According to DFT-PBEsol, In₂Ga₄PAs₅ in Pmm2 (-3.6% axial strain along [001] at fixed cross-section) has a theoretical minimum direct band gap of 0.401 eV.
At the MS1 level, Ag₂SrI₄ in C2/m shows an orientationally averaged effective hole mass (harmonic average) of 0.812 m₀.
According to WC, BaScPd₂Ga₂ in P-3m1 has a D(E) averaged from about 0.2 eV below to about 0.2 eV above EF of 0.761 states/eV per atom.
At the HSE12s level, PtSi in C2/m shows a D(E) averaged from about 0.2 eV below to about 0.2 eV above EF of 0.247 states/eV per atom and a mean Fermi velocity ⟨vF⟩ of 12.54 10⁵ m/s.
According to PET-OMat-S (machine-learned potential), ordered In₀.₂₅Ga₀.₇₅P₀.₅Sb₀.₅ in P3m1 (biaxial ε∥ = +1.5%, (0001) plane) has a minimum optical phonon frequency ω_min at the Γ point (imaginary modes negative) of 35.22 cm⁻¹.
At the PET-OMat-S+D3(BJ) (machine-learned potential) level, ordered In₀.₆Ga₀.₄P₀.₆Sb₀.₄ in R3m (+1% uniaxial deformation along [1-100]) shows a minimum optical phonon frequency ω_min at the Γ point (imaginary modes negative) of 20.07 cm⁻¹.
At the r2SCAN-L level, Ti₅V₃ in P4/mmm shows an average volume per atom of 16 Å3/atom.
According to vdW-DF, ordered Na₀.₅K₀.₅H in R3m has an average electron effective mass of 0.50 m₀.
According to WC, cubic perovskite BaMoO₃ (+0.5% uniaxial deformation along [001]) has an average volume per atom of 13 Å3/atom.
At the HISS+SOC level, HfPt₂Si₂ in I4/mmm shows a theoretical energy gap of 0.0 eV.
According to SevenNet-l3i5 (machine-learned potential), Sn₇C in Pm (shear strain of +5.4% between the [001] and [010] directions) has an energy difference ΔE with respect to the unstrained lattice of 2.627 meV/atom and a τ_shear of 0.507 GPa.
According to HISS, NiCoO₂ in R-3m (biaxial ε∥ = +3.6%, (0001) plane) has a minimum optical phonon frequency ω_min at the Γ point (imaginary modes negative) of 205.0 cm⁻¹.
According to DFT-PBEsol, HfIr2Cu in I4/mmm (on the lattice of TaIr2Cu) has an electron-phonon resistivity at 300 K of 18 micro-ohm cm.
At the DFT-PBEsol level, CsBrF₂ in R-3m shows an average volume per atom of 23 Å3/atom.
According to LC-ωPBE, RbLi₂Bi in Fm-3m has a theoretical energy gap of 4.9 eV.
At the DFT (r2SCAN) level, InNiSb in F-43m (remark: without LO-TO splitting) shows a highest phonon wavenumber at q = 0 (without LO–TO splitting) of 159 cm⁻¹.